CuCl₂(001), reaction Cu* + 2 Cl* + CH3OH(g) → Cu vacancy + CuCl(OCH3)(g) + HCl(g) at a top Cu atom (originally bonded to 4 Cl), A = 1.67 nm² per surface cell by r2SCAN+rVV10 (remark: this method missed its lab check on which materials etch; a lower magnetic state may exist) => overall reaction energy per atom removed 4.11 eV